| Compound | Space group | Case | Functional | Remark | Formation energy [eV per atom] |
|---|---|---|---|---|---|
| CuGaO2 | R3m | - | LDA | - | -1.34 |
| EuHgO2 | P6322 | - | PBE+U | - | -1.92 |
| Sn2Sb2Te5 | P-1 | P-1 order with 50% unlike pairs | PBEsol | - | -0.15 |
| Al1 N3 Sc1 Y1 | #156 | - | LDA | doubtful: it includes the strain energy of another functional's geometry | -1.83 |
| Al3 B2 Ga1 N6 | #1 | - | MS2 | doubtful: it includes the strain energy of another functional's geometry | -1.16 |
| Tl2SnPbI6 | P4/m | - | PBE | - | -0.69 |
| Ba2 O6 Ti1 Zr1 | #225 | initially in the Fm-3m phase | MACE-MPA-0+D3(BJ) (machine-learned potential) | - | -3.39 |
| Ti1 Zn1 | #166 | - | PW91 | doubtful: it includes the strain energy of another functional's geometry | -0.03 |
| As2 B5 N1 P2 | #160 | - | MACE-MPA-0 (machine-learned potential) | - | -0.09 |
| Fe1 K2 O3 | #63 | - | PBEsol | - | -1.49 |
| NaAsF4 | R-3m | - | LDA | - | -2.42 |
| C2 Cd1 Hf4 Sn1 | #187 | - | SevenNet-l3i5 (machine-learned potential) | - | -0.71 |